An interstitial C atom in α-GeTe (R3m) was studied in DD-RSH-CAM, where its r_min(C–Ge), charge state q = -2 equals 2.02 Å.